Simulation summary

r2SCAN+rVV10 predicts that H2 adsorbed on a full inhibitor layer of chlorotrimethylsilane (bound by SiMe3Cl → SiC3H9* + Cl*; 2.0 per nm²) on bare Mo(110) surface (1.54 nm² supercell) has a minimum H(molecule)–Mo(surface) distance of 3.08 Å and a net Bader charge of the adsorbed molecule of -0.03 e.